With r2SCAN+rVV10, we obtain for the (11-20) surface of α (corundum, R-3c) Ga2O3 (with water at a chemical potential of -1.5 eV from a free molecule's energy at 0 K, lowest termination found) (remark: this method missed its lab check) a surface energy of 1.65 J/m².
Calculations on the reaction HCOOH* → COOH* + H* on Ir(111) precovered with 1.9 (MeCp) per nm² (1.61 nm² cell) with harmonic transition-state theory on RPBE//rev-vdW-DF2 (remark: the reactant is unbound in this method, so this means little) yield a log10 of the forward rate constant in s⁻¹ (200 °C) of 5.9, a log10 of the forward rate constant in s⁻¹ (300 °C) of 6.9 and a log10 of the forward rate constant in s⁻¹ (400 °C) of 7.6.
Calculations on a C atom (in C2H6Al; bonded to 3 H and Al; C-Al 1.95 Å) of the adsorbed product of the step AlMe3 → AlMe2* + Me* on bare rutile TiO2(110) (coverage 0.87 per nm²) with HSE06 ΔSCF on r2SCAN+rVV10 geometries (remark: not checked against measurements; the product may have lower forms) yield a core-level C 1s binding-energy shift (relative to C bonded to 3 H and Al in gaseous AlMe3) of -0.99 eV.
Calculations on an F atom (bonded to C; one of 3 alike) of intact adsorbed CF3COOH on bare monoclinic HfO2(-111) (coverage 0.76 per nm²) with r2SCAN ΔSCF on r2SCAN+rVV10 geometries (remark: not checked against measurements; at best metastable, as a reacted form is lower; a bond of the surface opens) yield a core-level F 1s binding-energy shift (relative to F bonded to C in gaseous CF3COOH) of -1.70 eV, an initial-state part of the F 1s shift (relative to F bonded to C in gaseous CF3COOH) of -0.62 eV and a final-state (screening) part of the F 1s shift (relative to F bonded to C in gaseous CF3COOH) of -1.08 eV.
Calculations on the reaction Si(SiH<sub>3</sub>)<sub>2</sub>(OH)-SiH<sub>3</sub> + NH<sub>3</sub> (Si-Si cleavage, aqueous, Si cluster model) (extra explicit waters: 3, etchant: 1 M, mechanism: associative) with LC-ωPBE-D3(BJ)/SMD//B3LYP-D4 (remark: this method missed its lab check; no saddle was found, so a constrained structure stands in for it) yield a Gibbs energy of the first transition state relative to the separated reactants (Si-N forms, 25 °C) of 60.6 kJ/mol and a Gibbs energy of the second transition state relative to the separated reactants (Si-Si breaks, 25 °C) of 130.1 kJ/mol.
With PBEsol on r2SCAN geometries, we obtain for Ta migration by the vacancy mechanism in TiB2 (space group P6/mmm) (on Ti's site, paired with a vacancy of Ti) (remark: not checked against measurements; activation energies built on it missed their lab check) a migration barrier (within the (001) plane) of 7.78 eV, a upper bound on the migration barrier (in all three dimensions) of 10.93 eV and a top of the highest hop in which the guest moves (above the lowest guest-vacancy pair) of 7.78 eV.
With r2SCAN+rVV10, we obtain for the band of the wag of CH2 bonded to C and two Mo (mixed with the wag of CH2 bonded to C and three Mo; one mode per cell) at the reacting site after the step Et* → CH2=CH2* + H* (earlier: Et is adsorbed alone) on pristine Mo(110) (1.1 nm² surface cell) (remark: such values missed their lab check in r2SCAN+rVV10; the product may have lower forms) a harmonic wavenumber of 1038 cm-1 and a harmonic wavenumber with D in place of H of 734 cm-1.
With r2SCAN+rVV10, we obtain for the reaction Zr-O-H* + Ti(OMe)4 → Zr-O-Ti(OMe)3* + MeOH (next cycle's ligand exchange; following O-H* + ZrCl4 → O-ZrCl3* + HCl and then O-ZrCl3* + H2O → O-ZrCl2(OH)* + HCl and then O-ZrCl2(OH)* + H2O → O-ZrCl(OH)2* + HCl and then O-ZrCl(OH)2* + H2O → O-Zr(OH)3* + HCl; the grafted Zr is bonded to one O and one OH of the surface) on α-cristobalite SiO2(101) with 4.9 single silanols per nm² (1.63 nm² cell) a highest occupied level of the slab (before the step, relative to vacuum) of -7.67 eV, a lowest unoccupied level of the slab (before the step, relative to vacuum) of -1.26 eV and a change in the cell's outward dipole (at the transition state, from the surface before the step) of 0.49 e Å.
Calculations on the second transition state in the aqueous cleavage of the Si-F bond of Si(SiH3)3-F (a cluster model of silicon after a halogen's etch) by water (2 further explicit waters, in pure water, associative path; at this point: H transfer) with B3LYP-D4/C-PCM yield a Si-F distance (bond to the leaving group) of 1.799 Å and a magnitude of the imaginary frequency of 463 cm-1.
Calculations on the aqueous cleavage of the Zr-O bond of Zr(OH)3-OZr(OH)3 (a cluster model of ZrO2) by water (1 further explicit water, in pure water, hydrolysis) with ωB97M-V/C-PCM//B3LYP-D4 (remark: this method missed its lab check; the change with temperature is unreliable; the metal has fewer neighbors than in many solids, so may react far more easily than its film; the metal may hold too few waters; ωB97M-V's barriers on metals are below measured ones; forms with a further bridge, which can be much lower, were left out) yield a log10 of the Eyring rate per bond in s⁻¹ (80 °C, in pure water) of 4.8 and a log10 of the Eyring rate per bond in s⁻¹ (160 °C, in pure water) of 6.4.
Calculations on the reaction Rh(acac)(cod)* → Rh(acac)* + cod* on Rh(111) precovered with 0.6 acac per nm² (1.57 nm² cell, acac: acetylacetonate, cod: 1,5-cyclooctadiene) with r2SCAN+rVV10//rev-vdW-DF2 (remark: the same calculation in rev-vdW-DF2 missed its lab check on clean surfaces' barriers; the clean surface's value is doubtful; DFT didn't follow the whole path; the slab's lower magnetic state isn't used) yield an energy of the transition state less that on the clean surface, both relative to the gas of 0.49 eV.
Calculations on the reaction Si(CH3)(CHCH2)* → SiCH3* + CH2CH* on Al/Cu-terminated η2-CuAl(001) (axes b < c < a) with rev-vdW-DF2 (remark: this method missed its lab check) yield an activation barrier from the adsorbed reactant of 1.13 eV.
With rev-vdW-DF2 on r2SCAN+rVV10 geometries, we obtain for one N2 molecule in Y<sub>2</sub>O<sub>3</sub> in the amorphous state (remark: not checked against measurements; a learned potential made the glass; in some cells the gas is partly an ion, which semilocal DFT favours, or a lower path may be missing, or one of the path's saddles is unconfirmed, so the barrier may be too low) a barrier to permeation (highest point of the easiest path through the glass, relative to the free gas, median over 5 cells) of 3.30 eV.
Calculations on a loss peak (mostly the antisymmetric N-H stretch of weakly hydrogen-bonded NH2 bonded to Si) in the infrared difference spectrum (after less before, reacting groups only, field normal to the surface, 20 cm-1 line width) of the step N-H* + SiPh(OMe)3 → N-SiPh(OMe)2* + MeOH on β-Si<sub>3</sub>N<sub>4</sub>(0001) with surface densities of 6.0 nm⁻² for NH<sub>2</sub> and 6.0 nm⁻² for NH (1.5 nm² surface cell) with r2SCAN+rVV10 (remark: such values missed their lab check in r2SCAN+rVV10; the product may have lower forms) yield a harmonic wavenumber of 3605 cm-1.
With r2SCAN with HSE06 band edges, we obtain for a Zr<sub>Dy</sub> center in Dy<sub>2</sub>O<sub>3</sub> (space group Ia-3) (substitutional 8a site bonded to 6 O, mean bond length at the site 2.28 Å, atoms exchanged with the pure elemental phases) (remark: the guest's 4f shell is frozen; not checked against measurements) a formation energy with Fermi level in mid gap of -0.63 eV.
Calculations on one adsorbed Hf atom on an Pd(100) substrate with DFT-PBEsol yield a distance to the nearest Pd atom (at the easiest hop's saddle) of 2.29 Å, a height above the clean surface's outermost atom (at the easiest hop's saddle) of 1.58 Å, a Bader charge (at the easiest hop's saddle) of 1.31 e and a magnitude of its Hirshfeld spin moment (at the easiest hop's saddle) of 0.00 μB.